First-principles data

1. HfZrS$_4$ (space group C2/c), neutral V$_\text{Zr}$ defect, supercell of 36 atoms: r2SCAN+D3(BJ) average nearest-neighbor outward relaxation at the defect site -0.164 Å, maximum displacement of a host atom from its unrelaxed position 0.814 Å
2. Heusler ScCu$_2$Al, (110) slab, film 8.7 angstroms in thickness: HSE06 hybrid DFT electron work function 3.89 eV
3. CaNiSb2 (space group P4/nmm), (100) surface, 6.5 Å film: DFT-LDA electron work function 3.96 eV
4. ZnVF5 (space group C2/c), O substituting for F (site 1 of 3), 10% O: DFT (PBEsol) theoretical HOMO-LUMO gap 0.000 eV
5. HfPt$_9$Sn$_2$ (space group P4/mmm), neutral V$_\text{Pt}$ defect (site 2 of 4), 24-atom supercell, referenced to the pure elements: mBEEF (remark: doubtful: it includes the strain energy of another functional's geometry) formation energy 0.63 eV
6. CaRuSn (space group P4/nmm), (100) slab, film 13.5 angstroms in thickness: DFT (PBEsol) electron work function 3.62 eV
7. Cd5ZnS4Se2 (space group Pmm2): HSE06 hybrid DFT theoretical energy gap 1.93 eV
8. Fe$_2$Pd$_5$Au (space group Pbam), neutral V$_\text{Pd}$ defect (site 1 of 3), supercell of 32 atoms: PBEsol+DMFT largest persistent d-electron local moment in the paramagnet 3.021 Bohr magnetons, largest instantaneous d-shell magnetic moment 3.117 Bohr magnetons
9. La$_3$Ni$_3$Au$_3$Sn$_5$Sb (space group P2), two widely spaced dopants: BLYP N(E) within ~0.4 eV of E$_F$ 0.438 states/eV per atom
10. ScBiSe$_3$ (space group Cm): DFT-LDA theoretical energy gap 0.77 eV
11. Ga$_7$As$_4$Sb$_3$ (space group Cm), neutral V$_\text{Ga}$ defect (site 3 of 7), 28-atom supercell, referenced to the pure elements: r2SCAN-L (remark: doubtful: it includes the strain energy of another functional's geometry) formation energy 2.68 eV
12. LiNbWO6 (space group P-421m), (100) surface, 4.7 Å film: optB88-vdW IP 7.83 eV